ordered HgTe0.2S0.8 [I-4m2]; r2SCAN+rVV10; ΔH_f -0.17 eV atom⁻¹
intermetallic Nb3Pd [Cmmm]; DFT (r2SCAN); ΔH_f -0.17 eV atom⁻¹